Simulation summary

AgBiOTe in P4/nmm; r2SCAN+rVV10; magnetic moment: 0.0 μB per atom
Ba2VO4 in P21/c; hybrid DFT (HSE06); formation energy: -2.9 eV/atom
CeSn3 in Pm-3m; r2SCAN+rVV10; density: 7.97 g/cm^3; energy above the convex hull of competing phases: -20 meV atom⁻¹; cohesive energy of the solid: 4.26 eV/atom; density of states at the Fermi level: 0.65 per eV per atom
Heusler LiAg2In; DFT (r2SCAN); density: 7.90 g/cm^3; energy above the convex hull of competing phases: -13 meV atom⁻¹; cohesive energy of the solid: 2.65 eV/atom; density of states at the Fermi level: 0.27 per eV per atom
BiCuW2O8 in C2/m; r2SCAN+rVV10; density: 8.17 g/cm^3; cohesive energy of the solid: 5.77 eV/atom
Y2Zn3Si in Pmc21; DFT (r2SCAN); density: 5.71 g/cm^3; energy above the convex hull of competing phases: 14 meV atom⁻¹; cohesive energy of the solid: 3.46 eV/atom; density of states at the Fermi level: 0.27 per eV per atom
rhodium(III) iodide in C2/m; a fit to the RPA's screening (on r2SCAN's bands); screening wavenumber: 1.20 Å⁻¹
Dy6RuCd5 in Cmmm; DFT (r2SCAN); bulk modulus: 68 GPa
(110) chalcopyrite silver indium selenide surface; r2SCAN+rVV10; electron affinity χ from a semilocal functional: 5.15 eV; ionisation energy I at the semilocal level: 5.59 eV
Gd2Ni3Si in P63/mmc; r2SCAN+rVV10; bulk modulus: 127 GPa
Y3Cu4W8SbO32 in C2, NM calculation; hybrid DFT (HSE06); density: 7.29 g/cm^3
LaEu4O5 in I4/mmm; DFT (r2SCAN) (remark: the magnetic order is undecided); magnetic moment: 0.0 μB per atom